Relaxed structures from a DFT study of O on P's site at the In core of the Lomer edge dislocation in InP (F-43m)

They can include metastable forms and reference structures, such as a clean host or a free molecule. Learned potentials proposed many of the starting structures, and made any amorphous part.

The defect in the dipole's cell (In280OP279, net moment 0.5 μB), relaxed in r2SCAN:
560
Lattice="20.6708 -20.9767 -2.0937 20.6722 20.9767 2.0832 0 0 16.707" pbc="T T T"
In 20.706 -18.761 -0.006
P 22.867 -17.261 -0.008
P 18.735 -17.202 -0.006
In 21.264 -12.772 -0.005
In 25.4 -12.809 -0.005
In 17.201 -12.641 -0.005
In 13.132 -12.454 -0.004
P 27.554 -11.353 -0.007
P 23.351 -11.266 -0.005
P 19.28 -11.202 -0.004
P 11.022 -11.1 -0.002
P 15.223 -11.089 -0.006
In 8.942 -6.948 0.008
In 13.062 -6.878 -0.026
In 17.195 -6.843 0.003
In 21.202 -6.742 -0.005
In 25.361 -6.735 -0.006
In 29.589 -6.656 -0.007
In 33.807 -6.655 -0.008
P 10.965 -5.495 -0.014
P 7.007 -5.363 -0.041
P 15.113 -5.445 0.009
P 19.12 -5.228 -0.005
P 23.235 -5.225 -0.006
P 27.418 -5.176 -0.006
P 35.98 -5.176 -0.009
P 31.698 -5.069 -0.007
In 12.4 -1.293 -0.04
In 1.571 -0.764 0.003
In 5.719 -0.831 0.021
In 16.299 -0.842 -0.002
In 20.466 -0.765 -0.005
In 24.683 -0.734 -0.006
In 34.431 -0.65 -0.009
In 38.705 -0.734 -0.01
In 28.96 -0.649 -0.008
P 9.055 -2.558 2.007
In 25.581 14.198 2.05
P 20.229 -20.203 2.083
In 23.127 -15.786 2.081
In 19.005 -15.737 2.083
P 25.296 -14.335 2.074
P 21.116 -14.248 2.083
P 17.114 -14.077 2.082
In 19.296 -9.758 2.086
In 23.369 -9.764 2.085
In 27.551 -9.802 2.082
In 11.027 -9.697 2.085
In 15.199 -9.674 2.075
P 8.921 -8.335 2.095
P 13.101 -8.291 2.065
P 17.269 -8.257 2.091
P 25.453 -8.258 2.082
P 21.314 -8.224 2.083
P 29.621 -8.214 2.081
In 10.989 -4.127 2.106
In 7.061 -4.015 2.1
In 14.972 -4.006 2.081
In 18.893 -3.764 2.083
In 23.014 -3.738 2.082
In 27.265 -3.66 2.082
In 36.122 -3.661 2.08
In 31.694 -3.513 2.081
P 12.942 -2.583 2.084
P 5.251 -2.282 2.092
P 16.779 -2.274 2.084
P 20.873 -2.219 2.083
P 25.042 -2.206 2.083
P 38.343 -2.205 2.078
P 29.362 -2.112 2.081
P 34.026 -2.114 2.08
In 8.536 1.949 2.057
In 13.526 2.007 2.085
In 4.218 2.181 2.088
In 17.83 2.185 2.084
In 22.01 2.214 2.084
In 26.096 2.253 2.082
In 37.293 2.252 2.078
In 29.915 2.757 2.082
In 33.469 2.751 2.079
P 11.021 3.198 2.081
P 6.493 3.569 2.062
P 15.576 3.602 2.08
P 19.853 3.719 2.083
P 23.98 3.772 2.083
P 27.807 4.072 2.083
P 35.577 4.067 2.078
P 31.694 4.469 2.081
In 8.947 8.011 2.088
In 13.102 8.01 2.087
In 17.321 8.172 2.084
In 21.458 8.213 2.083
In 25.507 8.326 2.082
In 29.585 8.521 2.082
P 11.025 9.604 2.086
P 15.165 9.625 2.085
P 19.371 9.717 2.083
P 23.443 9.785 2.08
P 27.485 9.873 2.083
In 17.369 14.246 2.083
In 21.536 14.246 2.079
P 19.499 15.757 2.081
P 23.621 15.766 2.077
In 9.645 -1.219 4.144
P 25.472 12.762 4.142
In 20.7 -18.757 4.172
P 22.862 -17.259 4.171
P 18.731 -17.198 4.173
In 21.266 -12.774 4.172
In 25.409 -12.827 4.17
In 17.199 -12.639 4.168
In 13.133 -12.452 4.173
P 27.555 -11.359 4.169
P 23.359 -11.276 4.17
P 19.281 -11.204 4.174
P 11.024 -11.096 4.174
P 15.222 -11.083 4.165
In 8.942 -6.925 4.179
In 13.089 -6.909 4.171
In 17.184 -6.825 4.172
In 21.202 -6.742 4.17
In 25.361 -6.735 4.17
In 29.587 -6.656 4.169
In 33.8 -6.656 4.169
P 11.008 -5.537 4.181
P 6.934 -5.432 4.179
P 15.103 -5.423 4.17
P 19.123 -5.227 4.171
P 23.236 -5.225 4.17
P 27.417 -5.176 4.17
P 35.969 -5.177 4.167
P 31.693 -5.068 4.169
In 12.385 -1.216 4.176
In 1.562 -0.762 4.179
In 5.713 -0.847 4.179
In 16.322 -0.841 4.175
In 20.477 -0.764 4.172
In 24.687 -0.734 4.172
In 38.698 -0.733 4.167
In 28.961 -0.649 4.17
In 34.427 -0.65 4.169
P 7.926 0.613 4.17
P 14.105 0.616 4.172
P 3.751 0.739 4.176
P 18.29 0.741 4.173
P 22.483 0.77 4.172
P 26.694 0.836 4.171
P 36.693 0.836 4.167
P 30.573 1.378 4.171
P 32.806 1.372 4.168
In 11.021 4.8 4.174
In 6.672 5.076 4.161
In 15.388 5.1 4.17
In 19.594 5.196 4.172
In 23.708 5.236 4.171
In 27.695 5.505 4.171
In 35.691 5.501 4.167
In 31.695 5.821 4.169
P 8.924 6.435 4.171
P 13.123 6.436 4.172
P 17.434 6.66 4.171
P 21.605 6.735 4.17
P 25.597 6.896 4.171
P 29.59 7.134 4.171
P 33.799 7.133 4.168
In 11.025 11.168 4.175
In 15.171 11.177 4.173
In 19.358 11.222 4.17
In 23.442 11.248 4.158
In 27.492 11.277 4.169
P 17.27 12.722 4.171
P 13.1 12.764 4.174
P 21.413 12.765 4.167
In 19.698 17.239 4.174
In 23.812 17.216 4.176
P 21.833 18.76 4.173
P 23.442 9.793 6.248
P 20.229 -20.203 6.26
In 23.127 -15.787 6.26
In 19.001 -15.732 6.261
P 25.295 -14.335 6.266
P 21.116 -14.249 6.261
P 17.11 -14.071 6.261
In 19.293 -9.751 6.259
In 23.369 -9.765 6.256
In 27.55 -9.803 6.256
In 11.023 -9.694 6.262
In 15.213 -9.689 6.26
P 8.918 -8.332 6.263
P 13.116 -8.314 6.261
P 25.452 -8.258 6.258
P 17.265 -8.247 6.26
P 21.315 -8.223 6.258
P 29.619 -8.214 6.257
In 11.01 -4.118 6.262
In 7.063 -4.007 6.263
In 14.978 -4.008 6.261
In 18.899 -3.763 6.26
In 23.017 -3.739 6.259
In 27.266 -3.661 6.258
In 36.119 -3.662 6.256
In 31.693 -3.513 6.257
P 9.068 -2.561 6.264
P 12.962 -2.574 6.262
P 5.248 -2.282 6.264
P 16.788 -2.277 6.261
P 20.879 -2.219 6.26
P 25.045 -2.206 6.26
P 38.339 -2.205 6.255
P 29.363 -2.112 6.258
P 34.023 -2.114 6.257
In 8.514 2.004 6.264
In 13.541 2.01 6.262
In 4.212 2.182 6.264
In 17.836 2.188 6.261
In 22.013 2.216 6.261
In 26.096 2.254 6.26
In 37.29 2.254 6.256
In 29.914 2.758 6.26
In 33.468 2.753 6.257
P 11.023 3.201 6.263
P 6.467 3.599 6.264
P 15.585 3.61 6.262
P 19.858 3.723 6.262
P 23.982 3.775 6.26
P 27.807 4.074 6.26
P 35.575 4.069 6.256
P 31.693 4.471 6.259
In 8.945 8.003 6.263
In 13.1 8.005 6.262
In 17.32 8.17 6.26
In 21.459 8.217 6.255
In 25.504 8.33 6.258
In 29.584 8.529 6.256
P 11.023 9.599 6.262
P 15.163 9.622 6.261
P 19.369 9.717 6.258
P 27.482 9.878 6.257
In 25.524 14.149 6.256
In 17.353 14.241 6.261
In 21.509 14.236 6.261
P 23.586 15.749 6.26
P 19.476 15.752 6.261
In 20.705 -18.76 8.348
P 22.867 -17.261 8.349
P 18.734 -17.201 8.349
In 21.263 -12.771 8.347
In 25.4 -12.809 8.344
In 13.132 -12.451 8.35
P 27.554 -11.353 8.346
P 23.35 -11.265 8.347
P 19.279 -11.202 8.345
In 8.942 -6.926 8.347
In 17.184 -6.826 8.349
In 21.203 -6.743 8.347
In 25.36 -6.736 8.346
In 29.587 -6.656 8.345
In 33.799 -6.656 8.345
P 11.008 -5.537 8.342
P 6.934 -5.432 8.347
P 19.124 -5.227 8.348
P 23.236 -5.226 8.348
P 27.416 -5.177 8.347
P 35.969 -5.177 8.344
P 31.693 -5.069 8.345
In 12.385 -1.216 8.348
In 5.713 -0.848 8.348
In 16.322 -0.841 8.347
In 20.477 -0.765 8.348
In 24.687 -0.734 8.348
In 34.427 -0.65 8.345
In 38.698 -0.733 8.343
In 28.961 -0.649 8.346
P 18.29 0.741 8.349
P 22.483 0.77 8.349
P 26.694 0.835 8.348
P 36.693 0.836 8.344
P 30.573 1.378 8.347
P 32.806 1.372 8.345
In 23.708 5.239 8.348
In 27.696 5.509 8.348
In 35.69 5.503 8.344
In 31.693 5.825 8.346
P 21.608 6.744 8.349
P 25.596 6.9 8.348
P 29.589 7.14 8.346
P 33.799 7.135 8.345
In 11.022 11.167 8.35
In 15.165 11.175 8.35
In 19.348 11.217 8.349
In 23.42 11.225 8.348
In 27.49 11.278 8.347
P 17.262 12.72 8.35
P 25.445 12.729 8.347
P 21.4 12.757 8.348
In 19.694 17.239 8.349
In 23.809 17.212 8.348
P 21.831 18.759 8.348
In 17.197 -12.637 8.352
P 11.023 -11.095 8.35
P 15.22 -11.082 8.357
In 13.089 -6.91 8.351
P 15.103 -5.424 8.352
In 9.646 -1.219 8.383
In 1.562 -0.763 8.352
P 7.927 0.612 8.357
P 14.105 0.616 8.351
P 3.751 0.739 8.354
In 11.021 4.8 8.352
In 6.671 5.076 8.367
In 15.389 5.101 8.353
In 19.597 5.201 8.35
P 8.923 6.435 8.355
P 13.123 6.437 8.353
P 17.435 6.662 8.352
P 13.095 12.763 8.35
P 20.237 -20.207 10.438
In 23.125 -15.783 10.435
In 19.004 -15.735 10.437
P 25.284 -14.318 10.434
P 21.114 -14.246 10.436
P 17.112 -14.076 10.437
In 19.296 -9.758 10.434
In 23.367 -9.761 10.435
In 27.551 -9.8 10.434
In 11.027 -9.697 10.44
In 15.198 -9.674 10.447
P 8.921 -8.335 10.431
P 17.268 -8.257 10.431
P 25.452 -8.257 10.435
P 21.312 -8.221 10.437
P 29.621 -8.212 10.434
In 10.987 -4.128 10.417
In 7.06 -4.015 10.426
In 14.971 -4.006 10.44
In 18.893 -3.764 10.437
In 23.013 -3.738 10.436
In 27.265 -3.661 10.435
In 36.122 -3.661 10.433
In 31.694 -3.513 10.434
P 12.941 -2.584 10.439
P 5.251 -2.282 10.435
P 16.779 -2.274 10.438
P 20.873 -2.219 10.437
P 25.042 -2.206 10.436
P 38.342 -2.205 10.432
P 29.362 -2.113 10.435
P 34.025 -2.114 10.434
In 13.526 2.006 10.439
In 4.218 2.181 10.44
In 17.831 2.187 10.436
In 22.01 2.215 10.437
In 26.095 2.254 10.435
In 37.293 2.253 10.433
In 29.914 2.758 10.435
In 33.469 2.752 10.432
P 11.022 3.198 10.445
P 15.576 3.603 10.444
P 19.854 3.722 10.438
P 23.98 3.774 10.436
P 27.807 4.073 10.434
P 35.577 4.068 10.432
P 31.694 4.47 10.433
In 8.946 8.011 10.439
In 13.101 8.01 10.439
In 17.321 8.173 10.44
In 21.46 8.218 10.442
In 25.504 8.33 10.437
In 29.584 8.529 10.436
P 11.024 9.604 10.439
P 15.164 9.625 10.44
P 19.37 9.719 10.441
P 23.443 9.794 10.448
P 27.481 9.878 10.436
In 25.524 14.148 10.438
In 17.353 14.241 10.438
In 21.509 14.236 10.436
P 23.586 15.749 10.435
P 19.476 15.752 10.437
P 13.1 -8.29 10.458
P 9.054 -2.559 10.52
In 8.536 1.949 10.469
P 6.493 3.569 10.465
In 20.703 -18.758 12.525
P 22.862 -17.257 12.524
P 18.733 -17.2 12.525
In 21.264 -12.771 12.525
In 25.401 -12.807 12.524
In 17.201 -12.641 12.525
In 13.132 -12.454 12.527
P 27.554 -11.352 12.523
P 23.35 -11.265 12.524
P 19.28 -11.202 12.524
P 11.022 -11.1 12.526
P 15.223 -11.089 12.528
In 8.942 -6.949 12.519
In 13.063 -6.878 12.549
In 17.195 -6.843 12.519
In 21.201 -6.741 12.525
In 25.361 -6.735 12.524
In 29.589 -6.655 12.523
In 33.807 -6.654 12.523
P 10.966 -5.497 12.536
P 15.112 -5.445 12.513
P 19.12 -5.227 12.526
P 23.235 -5.225 12.525
P 27.418 -5.176 12.524
P 35.98 -5.175 12.522
P 31.698 -5.068 12.522
In 1.57 -0.764 12.527
In 5.717 -0.831 12.506
In 16.3 -0.841 12.524
In 20.466 -0.765 12.525
In 24.683 -0.734 12.525
In 34.431 -0.65 12.522
In 38.705 -0.734 12.52
In 28.96 -0.649 12.523
P 14.054 0.599 12.533
P 3.754 0.741 12.532
P 18.272 0.738 12.526
P 22.474 0.769 12.525
P 26.691 0.835 12.524
P 36.698 0.833 12.521
P 30.573 1.377 12.523
P 32.807 1.371 12.521
In 11.02 4.81 12.526
In 6.661 5.105 12.526
In 15.386 5.104 12.528
In 19.592 5.197 12.527
In 23.708 5.236 12.525
In 27.695 5.504 12.524
In 35.69 5.502 12.521
In 31.694 5.821 12.522
P 8.922 6.444 12.528
P 13.122 6.442 12.528
P 17.433 6.662 12.528
P 21.604 6.735 12.527
P 25.596 6.896 12.524
P 29.589 7.134 12.521
P 33.798 7.134 12.521
In 11.025 11.17 12.528
In 15.171 11.178 12.528
In 19.359 11.223 12.529
In 23.443 11.249 12.538
In 27.492 11.277 12.524
P 17.27 12.723 12.529
P 13.1 12.765 12.528
P 21.413 12.766 12.531
In 19.698 17.239 12.525
In 23.812 17.215 12.519
P 21.833 18.76 12.524
P 7.007 -5.364 12.566
In 12.403 -1.298 12.566
P 7.969 0.529 12.588
P 25.472 12.763 12.553
In 9.645 -1.36 12.726
P 20.237 -20.207 14.611
In 23.125 -15.783 14.613
In 19.004 -15.735 14.614
P 25.284 -14.318 14.613
P 21.114 -14.246 14.613
P 17.113 -14.076 14.614
In 19.296 -9.757 14.614
In 23.368 -9.761 14.613
In 27.551 -9.8 14.612
In 11.022 -9.704 14.616
In 15.209 -9.683 14.615
P 8.922 -8.335 14.617
P 13.106 -8.31 14.615
P 17.269 -8.254 14.614
P 25.453 -8.257 14.612
P 21.313 -8.222 14.613
P 29.622 -8.212 14.611
In 10.931 -4.083 14.613
In 15.01 -4.065 14.614
In 7.324 -3.887 14.615
In 18.886 -3.763 14.614
In 23.01 -3.738 14.613
In 27.265 -3.66 14.612
In 36.144 -3.66 14.61
In 31.701 -3.513 14.611
O 9.175 -2.734 14.615
P 12.965 -2.664 14.617
P 5.42 -2.264 14.617
P 16.762 -2.277 14.614
P 20.867 -2.219 14.613
P 25.04 -2.206 14.613
P 38.378 -2.21 14.609
P 29.364 -2.113 14.611
P 34.039 -2.117 14.61
In 8.498 2.027 14.617
In 13.515 2.015 14.615
In 4.212 2.186 14.619
In 17.825 2.186 14.614
In 22.008 2.214 14.614
In 26.094 2.253 14.612
In 37.292 2.253 14.609
In 29.914 2.756 14.612
In 33.468 2.751 14.609
P 11.009 3.213 14.616
P 6.458 3.613 14.617
P 15.57 3.603 14.615
P 19.85 3.719 14.615
P 23.978 3.772 14.613
P 27.806 4.071 14.612
P 35.576 4.068 14.609
P 31.693 4.469 14.61
In 8.947 8.014 14.617
In 13.101 8.012 14.616
In 17.321 8.174 14.616
In 21.458 8.213 14.614
In 25.507 8.326 14.613
In 29.585 8.521 14.61
P 11.025 9.605 14.617
P 15.165 9.626 14.616
P 19.371 9.718 14.615
P 23.443 9.785 14.616
P 27.485 9.873 14.61
In 17.369 14.246 14.617
In 21.536 14.247 14.619
In 25.58 14.198 14.645
P 19.499 15.757 14.617
P 23.621 15.766 14.619
In 9.645 -1.361 16.508
P 7.97 0.53 16.646
P 14.055 0.599 16.697
P 3.754 0.741 16.705
P 18.271 0.737 16.701
P 22.474 0.768 16.702
P 26.691 0.834 16.701
P 36.698 0.833 16.697
P 30.573 1.377 16.701
P 32.807 1.371 16.698
In 11.02 4.81 16.706
In 6.661 5.105 16.708
In 15.386 5.103 16.703
In 19.593 5.196 16.703
In 23.708 5.236 16.701
In 27.696 5.503 16.701
In 35.691 5.501 16.697
In 31.694 5.82 16.699
P 8.922 6.444 16.705
P 13.123 6.442 16.704
P 17.433 6.661 16.703
P 21.604 6.735 16.702
P 25.597 6.894 16.701
P 29.589 7.133 16.7
P 33.798 7.132 16.698
In 11.026 11.17 16.705
In 15.172 11.178 16.705
In 19.358 11.222 16.703
In 23.434 11.236 16.702
In 27.499 11.269 16.7
P 17.271 12.723 16.703
P 25.467 12.738 16.701
P 13.101 12.765 16.705
P 21.414 12.764 16.702
In 19.751 17.245 16.703
In 23.931 17.224 16.701
P 21.921 18.75 16.702
